DFT results

Q: What does HSE06 give for FeCoCa2O6 (P-1)?
A: The calculated smallest direct gap is 0.73 eV.

Q: What does r²SCAN give for Mg3Nb2O8 (C2/m)?
A: The elastic stiffness C44 is 55.0 GPa, the elastic stiffness C55 is 67.6 GPa, the elastic stiffness C66 is 61.2 GPa, the elastic stiffness C15 is 16.6 GPa, the elastic stiffness C25 is -16.0 GPa and the elastic stiffness C35 is -6.5 GPa.

Task: estimate the r2SCAN+rVV10 result for RhRa4I4 (C2/m).
Answer: EFG tensor eigenvalue Vzz for Rh 8.73 ×10²¹ V/m² and electric field gradient asymmetry η at the rhodium nucleus 0.41

Task: estimate the r2SCAN+U shifted to the HSE06 gap result for cobalt pyrophosphate (C2/c).
Answer: principal refractive index at 589 nm (axis inclined 32° to c) 1.69, index of refraction at 49° to the a-axis for a wavelength of 589 nm 1.72 and refractive index n along [010] at λ = 589 nm 1.75

Task: estimate the r2SCAN+U+rVV10 result for MnLi2KBr6 (P-1).
Answer: conduction-band effective mass 27.00 m_e

Q: What does r²SCAN give for YZrRuIr (P4mm)?
A: The elastic shear modulus is 61.7 GPa, the Young's modulus is 164 GPa, the Poisson ratio is 0.33, the crystallographic density Dx is 10.5 g/cm³, the hydrostatic bulk modulus is 158 GPa and the A^U is 0.03.

Task: estimate the r2SCAN+rVV10 result for Bi3Sb2 (Cm).
Answer: bulk modulus B 36 GPa

Task: estimate the r²SCAN result for Ru2NbMg (P4/mmm).
Answer: interband ε2 averaged over 800–2500 nm 17

Q: What does r2SCAN+SOC give for 8H perovskite Ru3Ba4NaO12?
A: The magneto-crystalline anisotropy energy density K_MCA is 0.54 MJ/m³ and the magneto-crystalline anisotropy energy E_MCA is 0.31 meV per magnetic atom.

Task: estimate the r²SCAN result for AlMnY (Imma).
Answer: optical absorption per unit volume of a small spherical particle in water between 400 and 700 nm 20 μm²/μm³ and optical absorption per unit volume of a small spherical particle in water between 700 and 1350 nm 5.7 μm²/μm³

Task: estimate the r²SCAN result for NaTlS2O8 (C2/m).
Answer: electron effective mass along the b axis 0.62 m_e, electron effective mass along the a axis 1.9 m_e and effective mass of electrons along the crystallographic c axis 5.1 m_e

Q: What does r²SCAN give for MgTiNb (Cmme)?
A: The Ti 3d orbital occupancy per atom is 2.9, the barycentre of the filled part of the Ti 3d band referenced to the Fermi energy is -1.07 eV, the Nb 4d orbital occupancy per atom is 4.3 and the barycentre of the filled part of the Nb 4d band referenced to the Fermi energy is -1.64 eV.

Q: What does r2SCAN+SOC give for rutile-type calcium bromide (P4_2/mnm)?
A: The valence-band spin-splitting energy is 0.00 meV, the valence-band spin-splitting coefficient α is 0.00 eV Å, the conduction-band spin splitting is 0.00 meV and the k-linear conduction-band spin-splitting coefficient is 0.00 eV Å.

Task: estimate the r²SCAN result for Ni12IrGe3 (P4/mmm).
Answer: Ni-3d N(EF) per eV per Ni atom 0.91, Ir-5d N(EF) per eV per Ir atom 1.04, Ge-4s N(EF) per eV per Ge atom 0.031 and Ge-4p N(EF) per eV per Ge atom 0.17

Task: estimate the r²SCAN result for Al9Fe3Ca (C2/m).
Answer: elastic shear modulus 76.2 GPa, Young's modulus 183 GPa, Poisson ratio 0.20, crystallographic density Dx 3.77 g/cm³, hydrostatic bulk modulus 102 GPa and A^U 0.18

Task: estimate the r²SCAN result for RhCoAs (F-43m).
Answer: average Bader charge of Co 0.32 e, average Bader charge of Rh -0.26 e and average Bader charge of As -0.06 e